Calculated properties

bare copper(111), tris(tert-butoxy)(hydroxy)silane adsorbed, slab cell with a surface area of 1.48 nm²
functional: r2SCAN+rVV10
shortest distance from the molecule's O to the surface's Cu: 2.11 Å
net Bader charge of the adsorbed molecule: -0.05 e